[PBEsol] AlGa4N3P2 (C2), (100) slab, film 3.8 angstroms in thickness: VBM depth below vacuum = 4.8 eV
[r2SCAN] Cd4Se3Te (R3m), (11-20) surface, 8.7 Å film: VBM depth below vacuum = 5.8 eV
[HSE12s] hexagonal YH3O3 (P63/m), (0001) surface, 5.2 Å film: VBM depth below vacuum = 6.8 eV
[r2SCAN+rVV10] AgCrTe2 (R-3m), (11-20) slab, film 7.9 angstroms in thickness: VBM depth below vacuum = 5.1 eV
[r2SCAN] Cd2Rb2SSe2 (C2/m), (110) slab, film 8.1 angstroms in thickness: VBM depth below vacuum = 4.4 eV
[r2SCAN+rVV10] F6MoZn, two-dimensional (2D) nanosheet: VBM depth below vacuum = 6.6 eV
[r2SCAN] As2BaMnO8 (C2/m), (100) slab, film 8.1 angstroms in thickness (remark: not the ground state): VBM depth below vacuum = 6.9 eV
[PBEsol] H2Cd2O3, neutral O vacancy (6-fold site) in a sheet, 28-atom cell: VBM depth below vacuum = 2.1 eV